DFT results

With HSE06, we obtain for the P_O defect in ZrSiO4 (zirconium silicate) in I4_1/amd, No. 141 (with the pure elements as reservoirs) (remark: not checked against measurements) a formation energy with Fermi level at valence band top (charge -1) of 12.49 eV.